Simulation summary

Compound; Symmetry; Functional; Result
InPtPd14; Amm2, orthorhombic; r2SCAN; "principal component of the electric field gradient at the indium site -1.29 ×10²¹ V/m²; ηQ(In) 0.62; magnitude of CQ(In) 24.1 MHz; frequency of the uppermost In NQR line 3.89 MHz"
BaSr2GaO4F; I4/mcm; r2SCAN; "principal component of the electric field gradient at the barium site 6.14 ×10²¹ V/m²; ηQ(Ba) 0.00; magnitude of CQ(Ba) 35.0 MHz; frequency of the uppermost Ba NQR line 17.5 MHz; principal component of the electric field gradient at the strontium site 3.00 ×10²¹ V/m²; ηQ(Sr) 0.63"
NH4PO2F2; Pnma, orthorhombic; r2SCAN+rVV10; "principal component of the electric field gradient at the nitrogen site -0.92 ×10²¹ V/m²; ηQ(N) 0.90; magnitude of CQ(N) 0.453 MHz; frequency of the uppermost N NQR line 0.442 MHz; principal component of the electric field gradient at the phosphorus site -9.50 ×10²¹ V/m²; ηQ(P) 0.52"
Ba3Sr3Bi2N2; P63/mmc; r2SCAN+rVV10; "principal component of the electric field gradient at the barium site 9.09 ×10²¹ V/m²; ηQ(Ba) 0.79; magnitude of CQ(Ba) 51.9 MHz; frequency of the uppermost Ba NQR line 28.5 MHz; principal component of the electric field gradient at the strontium site -20.1 ×10²¹ V/m²; ηQ(Sr) 0.09"
Co3GeSb5; P2/m, monoclinic; r2SCAN; "principal component of the electric field gradient at the germanium site -11.4 ×10²¹ V/m²; ηQ(Ge) 0.23; magnitude of CQ(Ge) 54.2 MHz; frequency of the uppermost Ge NQR line 9.00 MHz"
PdRh3Ge4; Pm, monoclinic; r2SCAN; "principal component of the electric field gradient at the palladium site 6.09 ×10²¹ V/m²; ηQ(Pd) 0.25; magnitude of CQ(Pd) 97.2 MHz; frequency of the uppermost Pd NQR line 28.8 MHz"
Cr2RbF12; P1, triclinic; r2SCAN+U+rVV10; "principal component of the electric field gradient at the rubidium site 1.60 ×10²¹ V/m²; ηQ(Rb) 0.20; magnitude of CQ(Rb) 5.18 MHz; frequency of the uppermost Rb NQR line 2.61 MHz"
CuF2; Cmmm, orthorhombic; r2SCAN+U; "principal component of the electric field gradient at the copper site -19.4 ×10²¹ V/m²; ηQ(Cu) 0.28; magnitude of CQ(Cu) 103 MHz; frequency of the uppermost Cu NQR line 52.4 MHz"
MgFeTiP3O12; R3c, rhombohedral; r2SCAN+U; "principal component of the electric field gradient at the magnesium site -0.97 ×10²¹ V/m²; ηQ(Mg) 0.00; magnitude of CQ(Mg) 4.67 MHz; frequency of the uppermost Mg NQR line 1.40 MHz; principal component of the electric field gradient at the iron site 1.57 ×10²¹ V/m²; ηQ(Fe) 0.00"
TiPb3O6; Cmc21, orthorhombic; r2SCAN; "principal component of the electric field gradient at the titanium site 4.42 ×10²¹ V/m²; ηQ(Ti) 0.04; magnitude of CQ(Ti) 26.4 MHz; frequency of the uppermost Ti NQR line 5.66 MHz"
C19H19NO; Cc, monoclinic; r2SCAN+rVV10; "principal component of the electric field gradient at the oxygen site 16.8 ×10²¹ V/m²; ηQ(O) 0.99; magnitude of CQ(O) 10.4 MHz; frequency of the uppermost O NQR line 2.75 MHz; principal component of the electric field gradient at the nitrogen site -9.82 ×10²¹ V/m²; ηQ(N) 0.32"
TiCr2Rb2Se6; C2/m, monoclinic; r2SCAN+rVV10; "principal component of the electric field gradient at the rubidium site -7.42 ×10²¹ V/m²; ηQ(Rb) 0.04; magnitude of CQ(Rb) 23.9 MHz; frequency of the uppermost Rb NQR line 12.0 MHz; principal component of the electric field gradient at the chromium site -0.29 ×10²¹ V/m²; ηQ(Cr) 0.00"
In5Ga6Sn; C2/m; r2SCAN; "principal component of the electric field gradient at the tin site 5.75 ×10²¹ V/m²; ηQ(Sn) 0.18"
Cu3O2(PO4); Cmc21; r2SCAN; "principal component of the electric field gradient at the phosphorus site -1.41 ×10²¹ V/m²; ηQ(P) 0.33"
ZnAgLi2F8; Cmmm, orthorhombic; r2SCAN; "principal component of the electric field gradient at the lithium site -0.03 ×10²¹ V/m²; principal component of the electric field gradient at the silver site 9.18 ×10²¹ V/m²; ηQ(Ag) 0.27; principal component of the electric field gradient at the zinc site -4.59 ×10²¹ V/m²; ηQ(Zn) 0.83; magnitude of CQ(Zn) 13.5 MHz"
Ag3WO3F3; R3; r2SCAN; "principal component of the electric field gradient at the fluorine site 7.30 ×10²¹ V/m²; ηQ(F) 0.44"